## amorphous InGaZnO4 quenched at 3 K/ps, O atom (bonded to 1 In, 1 Ga and 2 Zn; 3.90 Å from the defect) at an O vacancy holding one H (charge -1; as H on metal; the missing O was bonded to 3 Ga; nearest metals Ga at 1.9 Å, Ga at 2.4 Å, Ga at 2.5 Å, Ga at 2.7 Å and Zn at 3.4 Å)
HSE06 on r2SCAN geometries results
remark: such values missed their lab check; a learned potential made the glass; it may ionize in a larger cell; metals trap two of the electrons, and in HSE06 such forms are almost never as stable as charge +1
NQCC C_Q for ¹⁷O: -2.47 MHz